First-principles data

Crystal  Case  Theory  Remark  ¹¹⁵In NMR quadrupolar coupling magnitude abs(C_Q), averaged over 15 In sites [MHz]  Lowest absolute value of C_Q(¹¹⁵In) across 15 sites occupied by indium [MHz]  Maximum magnitude of the ¹¹⁵In quadrupolar coupling constant C_Q over 15 In sites [MHz]  1σ spread in the magnitude of C_Q(¹¹⁵In) across 15 In sites [MHz]  ¹¹⁵In NMR quadrupolar coupling magnitude abs(C_Q), averaged over the 7 sites with 5 In–O bonds each [MHz]  ¹¹⁵In NMR quadrupolar coupling magnitude abs(C_Q), averaged over the 8 sites with 6 In–O bonds each [MHz]
amorphous InGaZnO4 generated with a cooling rate of 3 K/ps  metal atom (of those within 4 Å) whose 1s level changes most at interstitial H (charge +1)  LAK on r2SCAN geometries  such values missed their lab check, which had only other elements; a learned potential made the glass; some sites include a lasting rearrangement of the glass  245  138  355  62  270  222